DFT results

In experiments on unstrained MgSiO3 (enstatite), the refractive index is 1.65 (approximate average index). With HSE06, we obtain for magnesium metasilicate ilmenite (+3% biaxial (112̄0) strain at constant perpendicular cell length) a threshold energy for strong absorption (10 per micrometer) of 8.160 eV, a power reflection coefficient at 589 nm of 6.253 %, a refractive index at a wavelength of 589 nm of 1.667, an extinction coefficient k at 589 nm of 0.000, a refractive index at a wavelength of 193 nm of 1.810 and an extinction coefficient k at 193 nm of 0.000.